Calculated properties

When Ba$_{3}$P$_{2}$ (I-42d) is calculated with HSE06 hybrid DFT, the atomic volume is 35.6 Å^3/atom. When the Ni$_{3}$Pt(101) surface (Pmmm) is calculated with r2SCAN meta-GGA, the H$_{2}$O adsorption energy ΔE$_{ads}$ in the molecular state from r2SCAN is -0.48 eV. We ran DD-r2SCANH on Sm11Y5O24 (P1) (remark: 4f levels left out) and found that its smallest vertical gap relative to the band gap E$_{g}$, both from DD-r2SCANH is 0.04 eV. We ran r2SCAN meta-GGA on a neutral Cu monovacancy in Cu$_{3}$GeSe$_{4}$ (Pmn2$_{1}$) and found that its ΔM$_{tot}$ per vacancy is 0.00 μ_B. We ran r2SCAN meta-GGA on the HoRhSn(20-21) surface (P-62m) and found that its specific surface energy is 1.32 J/m2. We ran r2SCAN meta-GGA on YbCl$_{2}$ (Pbca) and found that its ε$_{∞}$ (r2SCAN) is 3.71. When a neutral Se monovacancy in Sc$_{2}$GeSe (R-3m) is calculated with r2SCAN+rVV10, the ΔM$_{tot}$ per vacancy is 1.02 μ_B. When ZrTiMo (Imma) is calculated with r2SCAN meta-GGA, the bulk modulus K is 146 GPa. When Ru$_{28}$B$_{12}$O (P3m1) (nonmagnetic calculation) is calculated with r2SCAN meta-GGA, the atomic volume is 11.3 Å^3/atom. We ran r2SCAN meta-GGA on Hf6Co7Al16 (Fm-3m) and found that its magnetic moment is 0.22 μ_B/atom. When LiCuIn$_{2}$Te$_{4}$ (I-4) is calculated with HSE06 hybrid DFT, the calculated direct band gap is 1.52 eV and the calculated E$_{gap}$ with SO coupling is 1.26 eV. When LiAlSe2 (Pna21) is calculated with r2SCAN meta-GGA, the formation enthalpy is -1.26 eV atom⁻¹. When a neutral Tl vacancy in TlBiTe2 (R-3m) (Tl-rich) is calculated with r2SCAN+rVV10, the energy of formation is 1.03 eV. When the hexagonal Pd$_{2}$Ge(20-21) surface (P-62m) is calculated with r2SCAN meta-GGA, the specific surface energy is 1.34 J/m2. When the Ti$_{6}$Rh$_{7}$Ga$_{16}$(111) surface (Fm-3m) is calculated with r2SCAN meta-GGA, the specific surface energy is 1.51 J/m2. When Ag$_{8}$Rh$_{7}$SbS$_{16}$ (Cm) is calculated with r2SCANh, the formation enthalpy is -0.47 eV atom⁻¹. We ran r2SCAN+rVV10 on the ordered In$_{0.5}$Al$_{0.5}$N(100) surface (Pna2$_{1}$) and found that its semilocal electron affinity χ = E$_{vac}$ − E$_{C}$ is 3.85 eV and its ionization potential (semilocal DFT) is 5.89 eV. We ran r2SCAN+D4 on Pt$_{3}$Bi$_{4}$Te$_{2}$ (C2/m) and found that its atomic volume is 26.6 Å^3/atom. We ran r2SCAN meta-GGA on Mg$_{2}$HfSn(SO$_{4}$)$_{6}$ (R3) and found that its shear modulus of elasticity is 31 GPa and its tensile modulus is 74 GPa. When MgSc$_{2}$O$_{4}$ (Fd-3m) is calculated with HSE06 hybrid DFT, the calculated direct band gap is 5.73 eV. We ran r2SCAN meta-GGA on the Rh$_{6}$CuAl$_{5}$(100) surface (Cmmm) and found that its work function Φ is 4.77 eV. When pyrophanite (MnTiO3) (R-3) is calculated with a search for hops corrected in HSE06 (with a learned potential, which alone relaxed some or all structures), the 3D migration barrier of interstitial H (HSE06) is 0.649 eV. We ran r2SCAN meta-GGA on a neutral Ni monovacancy in Y$_{3}$Ni$_{6}$Pb$_{5}$ (Immm) (Ni-rich growth conditions) and found that its energy of formation is 0.16 eV. We ran HSE06 hybrid DFT on Ba$_{3}$WO$_{6}$ (Fm-3m) and found that its atomic volume is 17.2 Å^3/atom.